{"formula": "bare Mo(110)", "case": "band of the bend of NH bonded to three Mo (2 modes per cell) at the reacting site after the step NH2* → NH* + H* (earlier: NH2 is adsorbed alone), 1.1 nm² cell", "xc": "rev-vdW-DF2", "remark": "not checked against measurements; the product may have lower forms", "infrared intensity (per cell, field normal to the surface) [km/mol]": 0.3}
{"formula": "amorphous InGaZnO_x (In/Ga/Zn molar ratio 10/1/1)", "case": "In atom (bonded to 6 O; 3.92 Å from the defect) at interstitial H (charge -1; as H on metal; nearest metals Zn at 1.9 Å, Ga at 2.0 Å, In at 2.1 Å, In at 3.1 Å and In at 3.1 Å)", "xc": "r²SCAN", "remark": "not checked against measurements; a learned potential made the glass; usually not the lowest form at this charge; without the cell's charged background, about 0.2 eV higher per unit of positive charge; with the core hole its sign may differ", "initial-state In 1s binding-energy shift (relative to its element's mean in the defect-free film) [eV]": 0.14, "initial-state In 1s binding-energy shift (relative to the same atom without the defect) [eV]": -0.05}
{"formula": "atomic chlorine on Ti(0001)", "case": "1.9 Cl atoms/nm², most stable site", "xc": "rev-vdW-DF2", "remark": "this method missed its lab check on pure metals; magnetic, but relaxed without spin", "adsorption energy (Cl taken from gaseous HCl minus ½ H2, negative if exothermic) [eV]": -2.86}
{"formula": "cleavage of CH2C(CH)CH2* into CH2C(C)CH2* and H* on Al/Cu-terminated η2-CuAl(001) (setting with b shortest and a longest)", "xc": "harmonic transition-state theory on r2SCAN+rVV10//rev-vdW-DF2", "remark": "the same calculation in rev-vdW-DF2 missed its lab check on barriers", "log10 of the forward rate constant in s⁻¹ (200 °C)": -1.3, "log10 of the forward rate constant in s⁻¹ (300 °C)": 1.3, "log10 of the forward rate constant in s⁻¹ (400 °C)": 3.1, "log10 of the backward rate constant in s⁻¹ (300 °C, per site at unit coverages)": 6.5}
{"formula": "Ti substitution for Si at the (103)[010] symmetric tilt GB in C11b-type MoSi2", "case": "most stable site, one solute atom per 0.99 nm²", "xc": "r²SCAN", "shortest Ti-Si distance from the solute [Å]": 2.58, "shortest Ti-Mo distance from the solute [Å]": 2.66, "Bader charge of the Ti solute [e]": 1.27, "Hirshfeld magnetic moment of the Ti solute [μB]": 0.00, "Voronoi volume of the Ti solute [Å³]": 14.0}
{"formula": "hafnon (HfSiO4)", "case": "La substituting for Hf paired with an interstitial H atom (La(Hf)–H(i)), charge -1, spin 1/2, about C1 symmetry, nucleus: O with 1 Si at 1.64 Å and 2 Hf at 2.12 to 2.27 Å, 2.09 Å from the atom with the most spin", "xc": "r2SCAN on HSE06 geometries", "remark": "this charge is never the stable one; in a test radical the isotropic part was over 25% off the all-electron value", "isotropic ¹⁷O hyperfine coupling a [MHz]": -31.2, "axial ¹⁷O hyperfine coupling b (A∥ = a + 2b) [MHz]": -10.9}
{"formula": "germanium (100)-(2×1) surface whose dimers each carry one OH and one H, with OH always on the same side of the row", "case": "etch step (*Ge)2(*GeH)Ge(OH) + HCl(g) → (*Ge)2GeCl(OH) + *GeH2 (HCl breaking the Ge-Ge dimer bond), at the Ge that starts bonded to O at 1.80, Ge at 2.44, Ge at 2.45 and Ge at 2.51 Å, whose 2.51 Å bond breaks, 1.28 nm² cell", "xc": "r2SCAN+rVV10", "remark": "not checked against measurements", "reaction energy (from the separated reactants to the product) [eV]": -0.73}
{"formula": "B1 MgO", "case": "Al substituting for Mg paired with B substituting for Mg (AlMg–BMg), charge +1, Cs symmetry, atom: the defect's B, with 3 O and 3 Mg as neighbours", "xc": "r²SCAN", "single-atom (Einstein) wavenumber (stiffest axis, with all other atoms held) [cm-1]": 686, "single-atom (Einstein) wavenumber (middle axis, with all other atoms held) [cm-1]": 648, "single-atom (Einstein) wavenumber (softest axis, with all other atoms held) [cm-1]": 643}
{"formula": "alpha-Al2O3", "case": "Zr substituting for Al paired with an interstitial H atom (Zr(Al)–H(i)), charge +1, spin 1/2, about C1 symmetry, nucleus: O with 3 Al at 1.85 to 1.98 Å, 1 Zr at 2.01 Å and 1 H at 2.07 Å, 2.07 Å from the atom with the most spin, mean of 2 alike", "xc": "PBEsol on HSE06 geometries", "remark": "this charge is never the stable one", "isotropic ¹⁷O hyperfine coupling a [MHz]": -3.86, "axial ¹⁷O hyperfine coupling b (A∥ = a + 2b) [MHz]": -7.34, "quadrupole coupling eQVzz/h of ¹⁷O [MHz]": 2.29, "net spin on the atom (in its Voronoi cell) [electrons]": 0.041}
{"formula": "zinc blende GaAs", "sg": "F-43m, No. 216", "case": "interstitial Fe atom (Fe(i)), charge +1, spin 3/2, about C3v symmetry, nucleus: As with 4 Ga at 2.47 to 2.53 Å and 1 Fe at 2.78 Å, 2.78 Å from the atom with the most spin, mean of 3 alike", "xc": "DD-PBE0 on HSE06 geometries", "quadrupole coupling eQVzz/h of ⁷⁵As [MHz]": 23.5, "net spin on the atom (in its Voronoi cell) [electrons]": 0.023}
{"formula": "Al(CH3)3 adsorbed on Al-terminated RuAl(100) precovered with 1.9 chd per nm²", "case": "1.61 nm² cell, chd: 1,3-cyclohexadiene", "xc": "rev-vdW-DF2", "remark": "this method missed its lab check on clean surfaces", "adsorption energy (negative if bound) [eV]": -1.54}
{"formula": "4H-SiC", "case": "B substituting for C paired with Mg substituting for Si (BC–MgSi), on the hexagonal site of Si and the quasi-cubic site of C, net spin 1 μB at charge 0 and 0 μB at charge -1", "xc": "HSE06", "remark": "one charge is never the lowest (negative U); such values missed their lab check", "relaxation energy (charge 0, from the geometry of charge -1) [eV]": 0.28, "Huang Rhys factor (charge 0, from the geometry of charge -1)": 4.3, "effective phonon energy (charge 0, along the 0/-1 configuration coordinate) [meV]": 55, "relaxation energy (charge -1, from the geometry of charge 0) [eV]": 0.36, "Huang Rhys factor (charge -1, from the geometry of charge 0)": 5.0, "effective phonon energy (charge -1, along the 0/-1 configuration coordinate) [meV]": 63}
{"formula": "Ru", "sg": "P63/mmc, No. 194", "case": "close-packed steps, alternately of type A and type B, between (0001) terraces, unreconstructed, one layer high, from the vicinal (01-14) surface with terraces 4.7 Å wide, with two sorts of step in turn, for the Ru atom with 9 neighbours within 3.15 Å", "xc": "PBEsol", "outward displacement from the bulk site (normal to the vicinal surface) [Å]": -0.07, "mean change in its bond lengths from the bulk [%]": -1.7, "centre of its occupied d states (relative to the Fermi level) [eV]": -2.88}
{"formula": "ferroelectric orthorhombic HfO2", "case": "Ta substituting for Hf paired with an interstitial H atom (Ta(Hf)–H(i)), charge -3, spin 1/2, about C1 symmetry, nucleus: Ta with 1 H at 1.79 Å and 6 O at 2.11 to 2.35 Å, part of the defect and with the most spin", "xc": "PBEsol on HSE06 geometries", "remark": "transition-metal guests' couplings missed their lab check; the electron may be partly the host's own; the orbital term is left out, and may be large; the isotropic part lacks core polarization", "axial ¹⁸¹Ta hyperfine coupling b (A∥ = a + 2b) [MHz]": 47.0}
{"formula": "interface between Si4O5N2 and Si(001)", "case": "Si dangling bond (backed by three Si, a centre of the Pb family) near the interface, 0.9 Å into the Si from interface 1, total charge -1, reaction: Si-H → bare Si + H in a nearby bond", "xc": "r²SCAN", "remark": "one path at one site in one model; an end point may not be fully relaxed; more than one step, with one saddle converged; the path dips below its end; the products have a lower arrangement; only H's modes are counted; the same calculation in HSE06 missed its lab check", "zero-point correction to the forward barrier (with hydrogen) [eV]": -0.062, "zero-point correction to the forward barrier (with deuterium) [eV]": -0.044, "zero-point correction to the reverse barrier (with hydrogen) [eV]": -0.047, "zero-point correction to the reverse barrier (with deuterium) [eV]": -0.033, "zero-point correction to the reaction energy (with hydrogen) [eV]": -0.015, "zero-point correction to the reaction energy (with deuterium) [eV]": -0.011}
{"formula": "Cl grain boundary diffusion along the Σ9 (114)[1-10] symmetric tilt boundary in fcc Rh", "xc": "PBEsol", "remark": "the same calculation in r2SCAN missed its lab check; may depend on the cell's width", "migration barrier of the Cl interstitial or interstitialcy (along [22-1]) [eV]": 2.55}